Computed values

r²SCAN ΔSCF on r²SCAN+rVV10 geometries predicts that a surface Hf atom (bonded to 6 O, and to O of the adsorbate; 1.9 Å below the adsorbate-free surface's top heavy atom; one of 2 alike) beside intact adsorbed tricarbonyl(1,3-cyclohexadiene)ruthenium on hydroxylated monoclinic HfO2(-111), with 2.3 terminal OH and 2.3 bridging OH per nm² (coverage 0.76 per nm²) (remark: its lab check passed, but had no case like this; less sure for a transition metal in a compound) has a XPS chemical shift of Hf 4f7/2 from the substrate component of 0.21 eV, an initial-state contribution to the Hf 4f7/2 core-level shift relative to the substrate peak of 0.18 eV and a core-hole screening contribution to the Hf 4f7/2 BE shift relative to the substrate signal of 0.03 eV.